Calculated properties

With r²SCAN+rVV10, we obtain for the band of the twist of SiH2 bonded to C and Ge (mixed with the rock of CH3 bonded to Si; one mode per cell) at the reacting site after the step SiH3CH3(g) → SiH2CH3* + H* (at the two atoms of one dimer (bare Si and bare Ge)) on adsorbate-free Si(001)-(2x1) (2.4 nm² cell) (remark: the product may have lower forms) a ν̃_harm of 602 cm-1 and a harmonic frequency ω of the deuterated analog (D for H) of 432 cm-1.
With r²SCAN+rVV10, we obtain for the band of the Si-O stretch of OH bonded to Si (mixed with the motion of the slab's own bonds; the lower in wavenumber of 2 such; one mode per cell) at the reacting site after the step O-H* + SiMe2(NMe2)2 → O-SiMe2(NMe2)* + HNMe2 on α-cristobalite SiO2(101) surface with 4.9 single silanol groups per nm² (1.6 nm² cell) (remark: such values missed their lab check in r2SCAN+rVV10; the product may have lower forms) a ν̃_harm of 911 cm-1 and a harmonic frequency ω of the deuterated analog (D for H) of 911 cm-1.
With r²SCAN+rVV10, we obtain for the band of the N-H stretch of NH bonded to two Si (one mode per cell) at the reacting site before the step N-HfCl3* + NH3 → N-HfCl2(NH2)* + HCl (earlier: HfCl4 binds at N-H and loses Cl as HCl) on β-Si3N4(0001) with NH2 and NH coverages of 6.0 and 6.0 nm⁻² (1.5 nm² cell) (remark: such values missed their lab check in r2SCAN+rVV10) a ν̃_harm of 3493 cm-1, a ν_anh (Morse estimate) of 3328 cm-1 and a harmonic frequency ω of the deuterated analog (D for H) of 2553 cm-1.
Calculations on a N(O) center in baddeleyite-type HfO2 (charge +4, at a 3-fold site of O, C1 symmetry, local vibrational mode: the highest of 2) with HSE06 at r²SCAN's lattice (remark: its lab check passed, but had no case like this) yield a ν_harm of 1189 cm-1.